Computed values

We ran ωB97X-D3(BJ) on gaseous W(OH)⁻ (quintet, anion of: hydroxotungsten) and found that its q_Hirshfeld(W) is -0.67 e, its Hirshfeld (stockholder) charge of coordinated OH is -0.33 e, its Hirshfeld spin population on the W atom is 3.90 and its Hirshfeld ρs(OH ligand) is 0.10.
We ran RPBE//rev-vdW-DF2 on the reaction Rh(hfac)* → Rh(CF3C(O)CC(CF3)O)* + H* on Rh(111) (hfac: hexafluoroacetylacetonate) and found that its forward barrier Ea,fwd, referenced to the adsorbed reactant is 1.04 eV.
We ran ωB97M-V//ωB97X-D3(BJ) on the gas-phase dissociation Pd(acac)2⁺ → Pd(acac) + acac⁺ (rearranged) (acac: acetylacetonato) (remark: not checked against measurements) and found that its fragmentation energy at 0 K is 3.77 eV.
We ran ωB97M-V//ωB97X-D3(BJ) on the gas-phase dissociative ionization e⁻ + SnCl2(OtBu) → SnCl(OtBu)⁺ + Cl + 2 e⁻ (remark: not checked against measurements) and found that its thermodynamic threshold (T = 0 K) is 10.80 eV.
We ran harmonic transition-state theory on r2SCAN+rVV10//rev-vdW-DF2 on the surface reaction SiClF(ads) → SiF(ads) + Cl(ads) on C49-TiSi₂(021) with Si termination (lattice parameters a < c < b) (remark: the same calculation in rev-vdW-DF2 missed its lab check on barriers) and found that its log10 of the forward rate constant in s⁻¹ at 200 °C is 4.9, its log10 of the forward rate constant in s⁻¹ at 300 °C is 6.3, its log10 of the forward rate constant in s⁻¹ at 400 °C is 7.2 and its log₁₀(k_−1/s⁻¹), reverse step, per site with θ = 1 for each reacting adsorbate, T = 300 °C is 1.3.
We ran r2SCAN+rVV10 on the reaction Al* + 3 F* + SiBr4(g) → Al vacancy + AlF2Br(g) + SiFBr3(g) at a top Al atom (originally bonded to 4 F and 2 O) on amorphous form of AlOF (in a rebuilt form of the surface, 1.39 nm² cell) (remark: this method missed its lab check on which materials etch; one site of one small amorphous model) and found that its energy change of the overall reaction per etched atom is 5.25 eV.
When a free-standing 0.62 nm thick (111) film of NiSi2 in Fm-3m (6 atomic layers, both faces Si-terminated and cut 0.78 Å above the next Ni layer, with 8 F atoms/nm² adsorbed in an ordered layer on the top face, 300 K, current along [1-21]) is calculated with PBEsol on rescaled r2SCAN geometries (remark: not checked against measurements), the Sharvin conductance per unit width with EF shifted by -0.2 eV is 7.53 G₀/nm, the Sharvin conductance per unit width with EF shifted by -0.1 eV is 6.93 G₀/nm, the Sharvin conductance per unit width with EF shifted by +0.1 eV is 4.03 G₀/nm and the Sharvin conductance per unit width with EF shifted by +0.2 eV is 3.55 G₀/nm.
When Ga-doped SiGe (F-43m, 7.3×10²⁰ cm⁻³, 3.12% of Si sites substituted) (ordered alloy, periodic array of neutral dopants, at the undoped r2SCAN lattice, no spin-orbit coupling) is calculated with LAK on r2SCAN geometries (remark: the same calculation in HSE06 missed its lab check), the theoretical change in Eg with doping (host-like valence edge to host-like conduction edge) is -0.066 eV.
We ran PBEsol ΔSCF on r2SCAN+rVV10 geometries on a C atom (in C6H18HfN3; bonded to 3 H and N; one of 6 alike) of the adsorbed product of the step O-H* + Hf(NMe2)4 → O-Hf(NMe2)3* + HNMe2 on hydroxylated monoclinic HfO₂ (001) facet with 7.6 μ-OH groups per nm² (coverage 0.95 per nm²) (remark: its lab check passed, but had no case like this; the product may have lower forms) and found that its C 1s core ionization energy (relative to the vacuum level of the surface with no adsorbate, calibrated using one experimental peak) is 290.42 eV.
We ran DFT (r2SCAN) on O vacancy in amorphous In–Ga–Zn–O with a cation ratio In:Ga:Zn of 1:1:2 (remark: a learned potential made the glass; not checked against measurements; the RPA puts such levels lower in energy) and found that its standard deviation over samples of the +2/0 transition level, between each charge's most stable site is 0.14 eV.
When the reaction PH3(g) + H* → PH2* + H2(g) (exchange with a surface group; the two bonds swap partners) at a surface Si atom on H-terminated Si₀.₇₅Ge₀.₂₅(001)-(2×1) at the in-plane lattice parameter of Si (−1.0% strain) (2.36 nm² cell) is calculated with r2SCAN+rVV10 (remark: not checked against measurements; one random arrangement of the alloy), the reactant adsorption energy (negative if bound) is -0.20 eV, the reaction energy ΔE, separated reactants → separated products is -0.28 eV, the energy of the adsorbed products relative to the separated reactants, before desorption is -0.30 eV and the desorption energy of the gaseous product is 0.02 eV.
When the fcc rhodium (111) junction with a 4-atomic-plane rock-salt HfN(001) liner (listed from the bottom up, matched at 5:3:5 surface cells, strained by up to 1.9%, each crystal's close-packed rows turned from the last one's by 14° then 14°, the two leads twinned) is calculated with DFT (r2SCAN) (remark: an idealized interface), the interlayer distance from the underlying Rh to the HfN is 2.59 Å, the smallest rhodium-nitrogen distance between the lower Rh and the HfN is 3.09 Å and the smallest rhodium-hafnium distance between the lower Rh and the HfN is 2.58 Å.